{"compound": "dehydrated a-SiO2 (strained, exposed Si sites, 1.4 free OH nm⁻²)", "system": "surface Si atom (bonded to 3 O, and to O of the adsorbate; 1.3 Å below the adsorbate-free surface's top heavy atom) beside reacted AlMe2(OiPr) (inserted into a surface Si-O bond), θ = 0.69 nm⁻²", "method": "r2SCAN ΔSCF on r2SCAN+rVV10 geometries", "remark": "its lab check passed, but had no case like this; one small patch, and a learned potential made the glass; the surface is metastable, as it has a lower form; other products may be lower", "Si 2p3/2 core-level binding energy (CLBE, from the surface's pre-adsorption vacuum level, aligned to one measured peak) [eV]": 109.39, "Si 2p3/2 chemical shift referenced to the substrate's own Si 2p3/2 line [eV]": 0.58, "initial-state contribution to the Si 2p3/2 core-level shift relative to the substrate peak [eV]": 0.66, "ΔBE_final(Si 2p3/2) vs. substrate peak [eV]": -0.08}